{"formula": "o-Hf0.5Zr0.5O2(100)/a-SiO2 heterostructure", "case": "O vacancy with added Cl (charge -1; 0.1 Å into the amorphous SiO2 from the interface; nearest its centre are Cl at 0.0 Å, Hf at 2.5 Å and Zr at 2.5 Å) in a stack", "xc": "PBEsol on HSE06 geometries", "remark": "atoms' shifts narrowly missed their lab check; one small model of the interface; the alloy is an ordered stand-in; includes a wider rearrangement of the stack; atoms move off their sites", "initial-state Hf 4f binding-energy shift caused by the defect (one atom 2.5 Å from the defect's centre) [eV]": -0.37, "initial-state Zr 3d binding-energy shift caused by the defect (one atom 2.5 Å from the defect's centre) [eV]": -0.23, "initial-state O 1s binding-energy shift caused by the defect (one atom 2.6 Å from the defect's centre) [eV]": -0.36, "initial-state O 1s binding-energy shift caused by the defect (one atom 2.7 Å from the defect's centre) [eV]": -0.57, "initial-state O 1s binding-energy shift caused by the defect (one atom 2.8 Å from the defect's centre) [eV]": -0.38, "initial-state O 1s binding-energy shift caused by the defect (one atom 2.9 Å from the defect's centre) [eV]": -1.68}